First-principles data

At the DFT-PBEsol level, the (11-20) surface of Cd2AsBr [P3m1] (4.4 Å film) shows an average nearest-neighbor distance of 2.551 Å, a z_max − z_min of the slab's atomic positions of 3.289 Å and a minimum distance between any two atoms of 2.502 Å.
At the DFT-PBEsol level, the (010) face of AlIn2PSb2 [Imm2] (4.4 Å film) shows an average nearest-neighbor distance of 2.574 Å, a z_max − z_min of the slab's atomic positions of 4.368 Å and a minimum distance between any two atoms of 2.422 Å.